DFT (LDA) predicts that tetragonal (P42/nmc) HfO2 with N on 3.12% of the anion sites and F on 3.12% of the anion sites (σ = 0, Hf32O60N2F2 supercell) (remark: not checked against measurements; the tetragonal cell is distorted, and is tetragonal only on average) has a shortest edge of the pseudocubic cell of 5.012 Å, a middle edge of the pseudocubic cell of 5.041 Å and a longest edge of the pseudocubic cell of 5.124 Å.
DFT (PBEsol) predicts that the band of the bend of NH bonded to Al and Hf (the lower in wavenumber of 2 such; one mode per cell) at the reacting site after the step N-H* + HfCl4 → N-HfCl3* + HCl on AlN(10-10) fully covered with Al–NH2 and N–H groups (one adsorbate per top-layer Al or N) (0.9 nm² supercell) (remark: the product may have lower forms) has a harmonic wavenumber of 805 cm-1.
DFT (PBEsol) gives Ni in an interstitial position in 4H-SiC (lowest-energy state along the hop path) (remark: not checked against measurements) an isotropic principal value of the elastic dipole (positive if it expands the crystal) (charge 0) of 11.8 eV.
transition-state theory on rev-vdW-DF2//r2SCAN+rVV10 predicts that the reaction O-Zr(NEtMe)3* + NH3 → O-Zr(NH2)(NEtMe)2* + HNEtMe (co-reactant's ligand exchange; following O-H* + Zr(NEtMe)4 → O-Zr(NEtMe)3* + HNEtMe; the grafted Zr is bonded to one O and one OH of the surface) on hydroxylated α-cristobalite SiO2(101) with 4.9 single silanols per nm² (surface cell area 1.63 nm²) (remark: r2SCAN+rVV10 missed its lab check on barriers; a lower path may exist; the products lie above the transition state) has a log10 of the rate of crossing the barrier in s⁻¹ (from the gas at 1 Torr, per free site, 100 °C) of 3.7, a log10 of the rate of crossing the barrier in s⁻¹ (from the gas at 1 Torr, per free site, 200 °C) of 3.3, a log10 of the rate of crossing the barrier in s⁻¹ (from the gas at 1 Torr, per free site, 300 °C) of 3.0, a log10 of the rate of crossing the barrier in s⁻¹ (from the gas at 1 Torr, per free site, 400 °C) of 2.9, a log10 of the rate constant of crossing the barrier in s⁻¹ (from the adsorbed state, 100 °C) of 4.6 and a log10 of the rate constant of crossing the barrier in s⁻¹ (from the adsorbed state, 200 °C) of 6.2.
r2SCAN ΔSCF on HSE06 geometries predicts that an added F atom (bonded to 1 Si at 1.61 Å; 0.5 Å into the amorphous SiO2 from the interface) at a Si dangling bond (backed by three Si, a model of the Pb1 centre) with added F (charge 0; 0.2 Å into the Si from the interface) in a stack of SiO2/Si(001) (model 3) (remark: atoms' shifts narrowly missed their lab check; one small model of the interface) has a core-level F 1s binding energy (from the valence band maximum of Si, calibrated to one measured line) of 685.15 eV.
DFT (r2SCAN) predicts that a Si dangling bond (backed by three N) with added S near the interface of SiO2 on Si3N4 (2.0 Å into the amorphous Si3N4 from interface 1) (remark: one site in one model; the glass itself may hold the carrier; a lower structure may be missing; the passivant also bonds to other atoms; the same calculation in HSE06 missed its lab check) has a transition level above valence band of amorphous Si3N4 (+1/0) of 0.14 eV.
optB88-vdW//rev-vdW-DF2 gives CH2CN(ads) → CH2(ads) + CN(ads) on mixed-terminated (Co/Si) CoSi(100) (remark: not checked against measurements) a reaction energy (each species adsorbed separately) of 0.33 eV.
LAK on r2SCAN geometries predicts that an O atom (bonded to 3 Ga at 1.86 to 1.89 Å) in amorphous InGaZnO_x (In/Ga/Zn molar ratio 1/2/1) (sample 4, generated by quenching, no defect introduced) (remark: such values missed their lab check; a learned potential made the glass) has a quadrupole coupling C_Q of ¹⁷O of 5.72 MHz.